First-principles data

At the hybrid DFT (HSE06) level, a vanadium-for-Zr substitution in monoclinic ZrO2 (charge 0, spin 1/2, about C1 symmetry, nucleus: O with 3 Zr at 2.14 to 2.34 Å and 1 V at 2.23 Å, 2.23 Å from the atom with the most spin) shows an isotropic part of the ¹⁷O hyperfine tensor of 2.72 MHz, an A_dip(¹⁷O) (A∥ = A_iso + 2A_dip) of -1.87 MHz, a ¹⁷O nuclear quadrupole coupling e²Qq/h of -1.62 MHz, a η of 0.31, a net spin within the atom's Voronoi cell of 0.004 electrons and a p-projected spin magnetization within the atom's PAW sphere of -0.003 electrons. According to LAK ΔSCF on r2SCAN geometries, an In atom (with a share of the trapped electrons; neighbours O at 2.14, 2.16, 2.19, 2.22 and 2.29 Å; nearest metal In at 2.86 Å; 2.12 Å from the defect) at an O vacancy (charge 0; the missing O was bonded to 4 In; nearest metals In at 1.9 Å, In at 2.1 Å, In at 2.3 Å, In at 2.8 Å and In at 3.9 Å) in In2O3 (amorphous) (remark: not checked against measurements; a learned potential made the glass; the structure isn't a minimum in HSE06; it may ionize in a larger cell) has an In 3d XPS binding energy shift vs. the mean over In atoms in the defect-free film of -0.25 eV. According to RPBE on r2SCAN geometries, a Ga-for-N substitution (Ga_N) in Ti2CN (space group #141) (chemically ordered alloy) (remark: not checked against measurements) has a heat of solution of gallium (references: bulk Ga, N2) of 5.95 eV. At the hybrid DFT (HSE06) level, a Ru-for-Ga substitution (Ru_Ga) in ordered Ga0.5Al0.5Sb (space group #115) (chemically ordered alloy) (remark: a charge may not be stable) shows a minimum stable charge state of -2 e. At the rev-vdW-DF2 level, the reaction 2 MoF5(g) + 10/3 (CH3)2NNH2(g) → Mo2N(s) + 10/3 CH3NCH2(g) + 7/6 N2(g) + 10 HF(g) (remark: this method missed its lab check, putting depositions too far uphill) shows a ZPE-uncorrected reaction energy (electronic energies only) of 1.96 eV, a ΔG at 200 °C with each gas at 1 bar of -4.72 eV, a ΔG at 300 °C with each gas at 1 bar of -5.96 eV and a ΔG at 400 °C with each gas at 1 bar of -7.22 eV. According to r2SCAN on HSE06 geometries, the vacancy–Ga complex (V_O–Ga_Al) in alpha-Al2O3 (charge -1, spin 1/2, about C1 symmetry, nucleus: O with 4 Al at 1.83 to 2.00 Å, 2.9 Å from the atom with the most spin) (remark: in a test radical the isotropic part was over 25% off the all-electron value) has an isotropic part of the ¹⁷O hyperfine tensor of -39.6 MHz and an A_dip(¹⁷O) (A∥ = A_iso + 2A_dip) of -4.11 MHz. According to HISS, interstitial H near the interface of amorphous SiO2 on β-Ga2O3(-201) (1.6 Å into the amorphous SiO2 from interface 2, bonded to 1 O at charge +1, bonded to 1 Ga at charge -1) (remark: one site in one model; the H stays a proton, with its electrons on the stack's own atoms; its depth differs with its charge; the same calculation in HSE06 missed its lab check) has an effective electron correlation energy, U_eff, of the defect in charge state 0 of -4.47 eV. At the DFT (r2SCAN) level, W substituting for Si at the coincidence interface of C54 TiSi2(001) with bcc Ta(110) (one solute per 1.18 nm² of interface, 6:15 commensurate surface cells, twist angle 10.7°, in-plane strains of 1.6% and 0.2% in Ta, axes chosen so that a < b < c) (remark: not checked against measurements; an idealized interface, with no sites tried inside the Ta; the conductor would break within itself first) shows an E_seg^FS, substitutional solute from bulk TiSi2 to the TiSi2 fracture surface (negative = bound) of -1.95 eV. At the DFT-PBEsol level, the band of the Si-H stretch of SiH bonded to two Ge and Si (one mode per cell) at the reacting site after the step SiH3CH3(g) → SiH2CH3* + H* (at the two atoms of one dimer (bare Si and bare Si)) on clean Si0.5Ge0.5(001) with the 2×1 reconstruction (supercell cross-section 2.5 nm²) (remark: not checked against measurements; the product may have lower forms; rough, from few k-points) shows an infrared intensity per cell, sum of the two in-plane polarizations of 13 km/mol. At the HSE06-D3(BJ)//r2SCAN+rVV10 level, the ligand transfer F* + SnCl2 → Cl* + SnFCl, which hands Cl to a top Zn atom (originally bonded to 4 F and 1 O) on fluorinated wurtzite ZnO(10-10), with 11.9 F per nm² (1.34 nm² cell) (remark: not checked against measurements; the surface is metastable, as it has a lower form) shows a reactant adsorption energy before reaction (negative means binding) of -1.37 eV, a reaction energy ΔE = E(separated products) − E(separated reactants) of -0.36 eV, an energy of reaction from the isolated reactants to the adsorbed products, without desorption of -1.79 eV and a desorption energy of the volatile product of 1.44 eV. According to HSE06 on r2SCAN geometries, an O atom (neighbours Zn at 1.86 Å (which has 3 O), Zn at 1.97 Å (4 O), Zn at 2.05 Å (3 O), Zn at 2.07 Å (4 O); 2.51 Å from the defect) at an O vacancy holding two H (charge 0; as two H on metals; the missing O was bonded to 2 In and 2 Zn; nearest metals In at 2.2 Å, In at 2.2 Å, Zn at 2.4 Å, Zn at 3.1 Å and Zn at 3.1 Å) in amorphous indium gallium zinc oxide with an atomic ratio of In:Ga:Zn = 2:1:3 (remark: such values missed their lab check; a learned potential made the glass) has a ¹⁷O quadrupole coupling constant (C_Q) of -1.31 MHz and a quadrupole asymmetry parameter η of 0.88. According to RPBE on r2SCAN geometries, Pd on N's site in TiTaN2 (space group I41/amd) (an ordered alloy) (remark: not checked against measurements) has a heat of solution of palladium (references: bulk Pd, N2) of 5.20 eV. According to DFT (r2SCAN), a vacant Al site near the interface of Si3N4 on both polar faces of Al0.25Ga0.75N (Al0.25Ga0.75N side of interface 2, the N-face (000-1) of Al0.25Ga0.75N facing Si3N4, 1.4 Å in, 4 N neighbours) (remark: one site in one model; includes a wider rearrangement of the stack; the same calculation in HSE06 missed its lab check) has an effective electron correlation energy, U_eff, of the defect in charge state +2 of -0.19 eV. At the hybrid DFT (HSE06) level, the H–Sn complex (H_i–Sn_Ge) in diamond-cubic Ge (at the measured lattice, charge 0, spin 1/2, about C3v symmetry, nucleus: Ge with 4 Ge at 2.45 Å, 4.11 Å from the atom with the most spin, mean of 3 alike) (remark: this charge is never the stable one; sensitive to the k-mesh; rough, as it's sensitive to the k-mesh; the isotropic part lacks core polarization) shows a germanium-73 hyperfine tensor eigenvalue closest to zero of -7.30 MHz, a germanium-73 hyperfine tensor eigenvalue with the middle absolute value of -7.58 MHz and a germanium-73 hyperfine interaction along the principal axis of strongest coupling of -10.9 MHz. At the optB86b-vdW on r2SCAN geometries level, interstitial Zn in Ta2N (space group P-31m) (remark: not checked against measurements; it pushes an atom of N off its site) shows an E_sol(Zn) vs. bulk Zn of 5.33 eV. According to DFT (r2SCAN), a Zn atom (bonded to 4 O and 1 H; to 4 O without the defect; 1.68 Å from the defect) at interstitial H (charge -1; as H on metal; nearest metals Zn at 1.7 Å, Zn at 1.7 Å, Ga at 2.9 Å, Zn at 3.2 Å and Zn at 3.2 Å) in amorphous Ga-Zn oxide (Ga:Zn = 1:5) (remark: such values missed their lab check; a learned potential made the glass; usually not the lowest form at this charge) has a QCC C_Q for Zn-67 of -14.7 MHz and a quadrupole asymmetry parameter η of 0.80. At the r2SCAN on r2SCAN+rVV10 geometries level, a surface Al atom (bonded to 3 N and F; 1.8 Å below the adsorbate-free surface's top heavy atom) beside intact adsorbed BCl3 on AlN(0001), with three F for every four top Al atoms (coverage 1.00 per nm²) (remark: the slab has an unscreened polarization field; a bond of the surface opens) shows a Bader atomic charge q(Al) in the electronic ground state of 2.42 e and an atoms-in-molecules (AIM) charge on Al with the core vacancy present and its charge counted of 2.68 e. According to DFT (r2SCAN), an extra Br atom in amorphous Ti37Al27C36 (mean over cells) (remark: not checked against measurements; the chain of hops may not join up in DFT; a learned potential made the glass) has a ΔE_ZPE for the activation energy of permeation from Br2(g) of 0.01 eV. According to PBEsol on rescaled r2SCAN geometries, P at a vacancy trap on the N sublattice of ZrN (zirconium nitride) (space group #225) (remark: not checked against measurements) has a log₁₀ cv for 50% P trapping at 100 °C (cv in vacancies per host atom) of -77.1, a log₁₀ cv for 50% P trapping at 400 °C (cv in vacancies per host atom) of -42.5 and a log₁₀ cv for 50% P trapping at 800 °C (cv in vacancies per host atom) of -26.4. According to LAK on r2SCAN geometries, bulk InP (F-43m) in which As substitutes for 6.25% of the P (N_As = 1.2×10²¹ cm⁻³) (neutral dopant repeated periodically, cell clamped at the dopant-free r2SCAN+rVV10 lattice, SO coupling ignored) (remark: not checked against measurements) has a number of free carriers per dopant atom in the host bands of 0.00. At the harmonic transition-state theory on optB88-vdW//rev-vdW-DF2 level, the reaction N2H4* → 2 NH2* on Ir(111) precovered with 1.9 (EtCp) per nm² (cell cross-section 1.61 nm^2) (remark: the same calculation in rev-vdW-DF2 missed its lab check on clean surfaces' barriers) shows a log10 k_fwd (s⁻¹) at 200 °C of 8.3, a log10 k_fwd (s⁻¹) at 300 °C of 8.9, a log10 k_fwd (s⁻¹) at 400 °C of 9.4 and a 300 °C reverse rate constant per site at unit coverages, log10(k/s⁻¹) of 1.7. At the r2SCAN+rVV10 level, a shorted capacitor of tetragonal (P4mm) KNbO3 (001) between Rh-ended RhAl(001) electrodes (16 cation planes thick, ending in NbO2 below and KO above, CsCl-type RhAl strained to fit the film, abrupt single-domain model, polarized toward the top interface, planes counted from the interface that the polarization points away from) (remark: not checked against measurements; the electrode is strained by up to 5.6%) shows an avg. cation Bader charge, cation plane no. 7 of 2.85 e, an avg. cation Bader charge, cation plane no. 8 of 0.83 e, an avg. cation Bader charge, cation plane no. 9 of 2.85 e, an avg. cation Bader charge, cation plane no. 10 of 0.83 e, an avg. cation Bader charge, cation plane no. 11 of 2.85 e and an avg. cation Bader charge, cation plane no. 12 of 0.83 e. According to DFT (r2SCAN), a Zn atom (bonded to 5 O; to 4 O without the defect; 2.23 Å from the defect) at interstitial H (charge -1; as a hydroxyl; nearest metals Zn at 2.2 Å, In at 2.4 Å, Zn at 2.4 Å, Zn at 2.7 Å and Zn at 3.0 Å) in amorphous indium gallium zinc oxide with an atomic ratio of In:Ga:Zn = 1:1:2 (remark: such values missed their lab check; a learned potential made the glass; it may ionize in a larger cell; metals trap two of the electrons, and in HSE06 such forms are almost never as stable as charge +1) has a QCC C_Q for Zn-67 of -6.2 MHz and a quadrupole asymmetry parameter η of 0.60. According to rev-vdW-DF2, MoO2Br2 on CH3-precovered (6.5 nm⁻²) Si-terminated tetragonal MoSi2(112) (cell cross-section 1.24 nm^2) (remark: this method missed its lab check on clean surfaces; the surface itself rearranges; the layer rearranges into a higher form than its reference, and a lower one may exist; it may split as it lands; an adsorbed state may be short-lived; the layer has a lower arrangement that the search missed; may include a further rebuilding of the surface) has an adsorption energy penalty vs. the clean surface (positive = weaker binding) of 1.54 eV. According to PBEsol on rescaled r2SCAN geometries, Br at a vacancy trap on the C sublattice of WC (tungsten carbide) (space group #187) (Br coordinated by 6 W and 8 C, vacancy formation energy included, Br referenced to Br2 gas and removed C to elemental C) (remark: not checked against measurements) has a heat of solution without zero-point correction of 5.43 eV and a solution energy E_sol with r²SCAN ZPE of 5.48 eV. According to DFT (r2SCAN), an O atom (bonded to 4 Zn; 3.77 Å from the defect) at interstitial H (charge +1; as a hydroxyl; nearest metals Zn at 2.4 Å, Zn at 2.4 Å, Zn at 2.6 Å, Zn at 2.6 Å and In at 2.6 Å) in a-In-Zn-O (cation ratio In:Zn = 1:3) (remark: such values missed their lab check; a learned potential made the glass) has a ¹⁷O quadrupole coupling constant (C_Q) of -1.43 MHz and a quadrupole asymmetry parameter η of 0.78. According to RPBE, diffusion of the pair of substitutional Mg and a vacancy on Al sites along the Σ3 (112)[1-10] symmetric tilt grain boundary in L12 Al3Sc (remark: not checked against measurements) has a defect formation energy at the boundary minus that of the same defect in bulk Al3Sc of -0.42 eV. At the r2SCAN+rVV10 level, a Se vacancy with added Cl near the interface of amorphous HfO2 on monolayer WSe2 (1.6 Å into the monolayer WSe2 from interface 1) (remark: one site in one model; shallow levels aren't counted; its depth differs with its charge) shows a thermodynamically stable charge state for a Fermi energy at the VBM of single-layer WSe2 of 1 e and an energetically most favourable defect charge with the Fermi level at the CB edge of a single WSe2 layer of -2 e. At the hybrid DFT (HSE06) level, a Cr-for-Ge substitution (Cr_Ge) in rutile GeO2 (charge -1, spin 3/2, about D2h symmetry, nucleus: Ge with 6 O at 1.84 to 1.92 Å, 3.43 Å from the atom with the most spin, mean of 4 alike) shows a ⁷³Ge quadrupolar coupling constant of 24.7 MHz, a η of 0.71, a net spin within the atom's Voronoi cell of 0.002 electrons, a s-orbital spin population in the atom's PAW sphere of 0.001 electrons and a p-projected spin magnetization within the atom's PAW sphere of 0.001 electrons. According to DFT (r2SCAN), Ti at the Σ3 (112)[1-10] symmetric tilt grain boundary in bcc W (one solute atom per 0.74 nm²) (remark: this method missed its lab check) has a minimum segregation energy over all sites, relative to a substitutional site in bulk W (negative if bound) of 0.15 eV. According to r2SCAN-D4/SMD//B3LYP-D4, the H2O2 + GeF2(OH)(SiH3) reaction yielding H2O + GeF2(OH)(OSiH3) in water (1 M undissociated species in pure water, implicit solvent only) (remark: checked against only a few measurements) has a Gibbs free energy of reaction at 25 °C of -409.7 kJ mol⁻¹. At the DD-PBE0 on HSE06 geometries level, the H–Ti complex (H_i–Ti_Hf) in ordered Hf0.5Zr0.5O2 (space group #7) (polar orthorhombic phase, Hf and Zr in alternate (001) planes, charge 0, spin 1/2, about C1 symmetry, nucleus: Ti with 7 O at 2.08 to 2.36 Å and 1 H at 2.30 Å, part of the defect and with the most spin) (remark: transition-metal guests' couplings missed their lab check; much of the isotropic part may be the PAW potential's error; the orbital term is left out, and may be large) shows a ⁴⁷Ti isotropic hyperfine coupling constant of 43.6 MHz.